First-principles data

According to r²SCAN+SOC, a (10-10)-oriented hexagonal HfRhGe surface in P-62m, no. 189 (t_film = 5.7 Å) (remark: doubtful: it includes the strain energy of another functional's geometry) has an E_surf of 2.42 J m-2.
At the PBEsol level, the (100) surface of Mn2AlSi in I4/mmm (5.6 Å film) shows an E_surf of 2.00 J m-2.
At the TM level, the (100) surface of Pd7GaAs2 in I4/mmm (7.9 Å film) (remark: doubtful: it includes the strain energy of another functional's geometry) shows an E_surf of 1.36 J m-2.
According to LDA, a (100)-oriented orthorhombic YGe surface in Pnma, no. 62 (t_film = 3.9 Å) (remark: doubtful: it includes the strain energy of another functional's geometry) has an E_surf of 1.80 J m-2.